Formula & Space group & Method & Remark & Enthalpy of formation [eV per atom] \\
\hline
monoclinic Zr2Au4Zn3 & C2/m, no. 12 & PET-MAD-S 1.6 (machine-learned potential) & - & -0.41 \\
rhombohedral Sc4AgNi2Zn & R-3m, no. 166 & PBEsol & - & -0.38 \\
trigonal Ga2AlNP2 & P3m1, no. 156 & TPSS & doubtful: it includes the strain energy of another functional's geometry & -0.33 \\
monoclinic BeCd3Zn6S10 & Pm, no. 6 & PBEsol & - & -0.75 \\
monoclinic K2Na3Br5 & C2/m, no. 12 & SCAN & doubtful: it includes the strain energy of another functional's geometry & -1.94 \\
trigonal HfNbVTe6 & P3m1, no. 156 & MS-PBEl & doubtful: it includes the strain energy of another functional's geometry & -0.52 \\
monoclinic K2RuO2F4 & C2/m, no. 12 & PBEsol & - & -1.98 \\
Ta6FeSb2 & P-62m & HSE06 & - & 0.02 \\